Calculated properties

When Y7LaO12 in C2/c (at T = 600 K) is calculated with r²SCAN, the cubic-to-harmonic force ratio in percent at classical thermal displacements is 20, the % of heat-carrying phonon scattering from 4ph processes is 5 and the percentage of lattice thermal conductivity from wave-like tunnelling is 20.
When Hf2MnTl2Se6 in C2/m (at T = 300 K) is calculated with r2SCAN+rVV10, the lattice thermal conductivity along the a axis within a single 100 nm grain is 0.75 W/m-K, the lattice thermal conductivity along the b axis within a single 100 nm grain is 0.62 W/m-K and the c-axis lattice thermal conductivity of a single 100 nm grain is 0.51 W/m-K.